DFT results

When a free-standing (110) film of 6 cation layers cut from rutile (P42/mnm) TiO2 (2×1 cell, bare, doped with 1 Hf for Ti per 38 Å² cell, dopants in the second cation layer) is calculated with r²SCAN+rVV10 (remark: not checked against measurements), the solution energy (taking up monoclinic HfO2 and giving off rutile TiO2) is 0.547 eV per Hf and the vacuum-level offset of the doped film minus that of the undoped film (dopant-side face relative to the opposite face) is 0.28 eV.
When an isolated slab with 6 metal-atom layers built from bulk P42/nmc ZrO2 in the (101) orientation (indexed on a 3.6 × 3.6 × 5.2 Å cell, bare, doped with 1 Hf for Zr per 45 Å² cell, dopants in the outermost cation layer) is calculated with LDA on r²SCAN+rVV10 geometries (remark: not checked against measurements), the solution energy (taking up monoclinic HfO2 and giving off monoclinic ZrO2) is 0.151 eV per Hf and the vacuum-level offset of the doped film minus that of the undoped film (dopant-side face relative to the opposite face) is 0.04 eV.